formula, space group, method, remark, result
cadmium vanadium oxide CdV₂O₄, No. 63, DFT-LDA, not the ground state, magnetization M 0.09 μB/atom
AuCo2Sn2, Pmma, DFT-LDA, doubtful, ΔEf -0.10 eV atom⁻¹